DFT results

compound & symmetry & theory & energy of mixing from Mo and Ta in the Im-3m structure [meV/atom] \\
\hline
MoTa3 & Fm-3m & PET-OMAD-S (machine-learned potential) & -63.88 \\
B2 MoTa & - & PET-OMAD-S (machine-learned potential) & -171.0 \\